## isolated Ru adatom on F-terminated TiN(111) (a full F monolayer in place of the next N layer)
transition-state theory on r2SCAN+rVV10 results
remark: this method missed its lab check on barriers; an idealized termination
per-path rate constant for hopping in the lowest-barrier direction at 25 °C: 1.4e-06 s⁻¹
per-path rate constant for hopping in the lowest-barrier direction at 100 °C: 0.0075 s⁻¹
per-path rate constant for hopping in the lowest-barrier direction at 250 °C: 140 s⁻¹
per-path rate constant for hopping in the lowest-barrier direction at 400 °C: 32000 s⁻¹

## Cu/Mo(110) (single adatom, 1.5% biaxial tensile strain)
transition-state theory on RPBE with r2SCAN+rVV10's prefactor results
remark: not checked against measurements
per-path rate constant for hopping in the lowest-barrier direction at 25 °C: 2.7e+08 s⁻¹
per-path rate constant for hopping in the lowest-barrier direction at 100 °C: 1.4e+09 s⁻¹
per-path rate constant for hopping in the lowest-barrier direction at 250 °C: 9.4e+09 s⁻¹
per-path rate constant for hopping in the lowest-barrier direction at 400 °C: 2.7e+10 s⁻¹

## a single Ir adatom on Cu(100) under 3% of biaxial tension
transition-state theory on r2SCAN+rVV10 results
remark: not checked against measurements
per-path rate constant for hopping in the lowest-barrier direction at 25 °C: 1.5e-08 s⁻¹
per-path rate constant for hopping in the lowest-barrier direction at 100 °C: 0.00018 s⁻¹
per-path rate constant for hopping in the lowest-barrier direction at 250 °C: 7.9 s⁻¹
per-path rate constant for hopping in the lowest-barrier direction at 400 °C: 3000 s⁻¹

## Ru_1 on Ta(100)
transition-state theory on RPBE with r2SCAN+rVV10's prefactor results
remark: the same calculation in r2SCAN+rVV10 missed its lab check on barriers
per-path rate constant for hopping in the lowest-barrier direction at 25 °C: 8.1e-20 s⁻¹
per-path rate constant for hopping in the lowest-barrier direction at 100 °C: 1.8e-13 s⁻¹
per-path rate constant for hopping in the lowest-barrier direction at 250 °C: 3.1e-06 s⁻¹
per-path rate constant for hopping in the lowest-barrier direction at 400 °C: 0.032 s⁻¹

## single Mo adatom on one layer of pseudomorphic Pt on W(110)
transition-state theory on RPBE with r2SCAN+rVV10's prefactor results
remark: not checked against measurements; functionals disagree on its spin; the added element's arrangement is assumed
per-path rate constant for hopping in the lowest-barrier direction at 25 °C: 160 s⁻¹
per-path rate constant for hopping in the lowest-barrier direction at 100 °C: 21000 s⁻¹
per-path rate constant for hopping in the lowest-barrier direction at 250 °C: 5.3e+06 s⁻¹
per-path rate constant for hopping in the lowest-barrier direction at 400 °C: 1.1e+08 s⁻¹

## single Pd atom adsorbed on bare Si(100) in the p(2×2) asymmetric-dimer reconstruction
transition-state theory on rev-vdW-DF2 with r2SCAN+rVV10's prefactor results
remark: the same calculation in r2SCAN+rVV10 missed its lab check on barriers
per-path rate constant for hopping in the lowest-barrier direction at 25 °C: 61000 s⁻¹
per-path rate constant for hopping in the lowest-barrier direction at 100 °C: 1.9e+06 s⁻¹
per-path rate constant for hopping in the lowest-barrier direction at 250 °C: 9.8e+07 s⁻¹
per-path rate constant for hopping in the lowest-barrier direction at 400 °C: 8.6e+08 s⁻¹

## a single C adatom on bare β-Mo2N(001)
transition-state theory on r2SCAN+rVV10 with rev-vdW-DF2's prefactor results
remark: this method missed its lab check on barriers; the slab's magnetism may be an artefact
per-path rate constant for hopping in the lowest-barrier direction at 25 °C: 2.7e-30 s⁻¹
per-path rate constant for hopping in the lowest-barrier direction at 100 °C: 9.8e-22 s⁻¹
per-path rate constant for hopping in the lowest-barrier direction at 250 °C: 5.6e-12 s⁻¹
per-path rate constant for hopping in the lowest-barrier direction at 400 °C: 1.5e-06 s⁻¹

## a single Rh adatom on Rh(100)
transition-state theory on PBEsol with r2SCAN+rVV10's prefactor results
remark: the same calculation in r2SCAN+rVV10 missed its lab check on barriers
per-path rate constant for hopping in the lowest-barrier direction at 25 °C: 2.1e-05 s⁻¹
per-path rate constant for hopping in the lowest-barrier direction at 100 °C: 0.057 s⁻¹
per-path rate constant for hopping in the lowest-barrier direction at 250 °C: 480 s⁻¹
per-path rate constant for hopping in the lowest-barrier direction at 400 °C: 71000 s⁻¹